DFT results

compound & symmetry & system & method & remark & result \\
\hline
ZnTe & - & migration of the Ga interstitial, q=+1 & RPA+ on r²SCAN's orbitals & this method missed its lab check & energy barrier for migration in three dimensions 1.18 eV \\
TaNiP8 & P-31c, No. 163 & (0001) surface, top layer Ni, then P & r2SCAN & - & work function φ 4.4 eV \\
orthorhombic Ni3Sb & - & (010) surface, top layer a half layer of NiSb, then 2 Ni & r2SCAN & - & mean tensile surface stress (τ11 + τ22)/2 1.9 N/m \\
orthorhombic LaScO3 & Pnma, No. 62 & O vacancy defect, 4c position, (x, y, z) = (0.47, 0.25, 0.6), growth chemical potentials minimizing the defect's E_form & r²SCAN with HSE06 band edges & further charges may be stable & formation energy E_f of the defect with charge +2 for a Fermi level at the top of the valence band -6.81 eV; formation energy E_f of the defect with charge +1 for a Fermi level at the top of the valence band -3.63 eV; formation energy E_f of the defect with charge 0 for a Fermi level at the top of the valence band 0.52 eV \\
CsTmZnTe3 & Cmcm & Tm on Zn's site, in the growth that favours it most & r²SCAN+rVV10 with HSE06 band edges & further charges may be stable & E_form (EF at midgap) 1.22 eV \\
α-SnO & P4/nmm, No. 129 & O vacancy defect next to a Na dopant on a Sn site & r2SCAN & - & relative energy of the most stable configuration found at 4.24 Å separation (q = +1, closest pair set to zero) 0.25 eV; relative energy of the most stable configuration found at 4.41 Å separation (q = +1, closest pair set to zero) -0.03 eV \\
BaZr(BO3)2 & R-3, No. 148 & F dopant on an O site, at the defect's most favorable μ limit & r²SCAN with HSE06 band edges & - & E_form (EF at midgap) 0.42 eV \\
MgMoO4·H2O & P-1, No. 2 & Ce dopant on a Mg site & r²SCAN with HSE06 band edges & further charges may be stable & free-to-bound emission linewidth at 300 K (electron capture in charge state +2) 0.67 eV \\